{"formula": "BaCaSn", "sg": "Pnma", "case": "temperature: 600, carriers: holes, doping: 19", "xc": "r²SCAN", "ratio of the maximum p-type power factor along the best axis to the worst-axis power factor at the same carrier concentration (AMSET, 600 K)": 9.2, "maximum p-type thermoelectric figure of merit at 600 K (assumed κL)": 0.31, "DP constant for holes [eV]": 2.6, "clamped-ion permittivity ε∞ used for AMSET transport calculations": 14.2, "static dielectric constant used in AMSET": 26.0, "effective polar-mode energy Epo [meV]": 15}
{"formula": "CuAlSeS", "sg": "Cc", "case": "temperature: 600, carriers: holes, doping: 19", "xc": "r²SCAN", "ratio of the maximum p-type power factor along the best axis to the worst-axis power factor at the same carrier concentration (AMSET, 600 K)": 1.8, "maximum p-type thermoelectric figure of merit at 600 K (assumed κL)": 0.34, "DP constant for holes [eV]": 0.7, "clamped-ion permittivity ε∞ used for AMSET transport calculations": 6.5, "static dielectric constant used in AMSET": 8.4, "effective polar-mode energy Epo [meV]": 46}
{"formula": "AsSe2", "sg": "P21", "case": "temperature: 600, carriers: holes, doping: 19", "xc": "r²SCAN", "ratio of the maximum p-type power factor along the best axis to the worst-axis power factor at the same carrier concentration (AMSET, 600 K)": 1.3, "maximum p-type thermoelectric figure of merit at 600 K (assumed κL)": 0.45, "DP constant for holes [eV]": 1.3, "clamped-ion permittivity ε∞ used for AMSET transport calculations": 10.2}
{"formula": "Cu2BeSnTe4", "sg": "I-4", "case": "temperature: 600, carriers: holes, doping: 19", "xc": "r²SCAN", "ratio of the maximum p-type power factor along the best axis to the worst-axis power factor at the same carrier concentration (AMSET, 600 K)": 1.0, "maximum p-type thermoelectric figure of merit at 600 K (assumed κL)": 0.78, "DP constant for holes [eV]": 2.1, "clamped-ion permittivity ε∞ used for AMSET transport calculations": 13.4, "static dielectric constant used in AMSET": 15.0}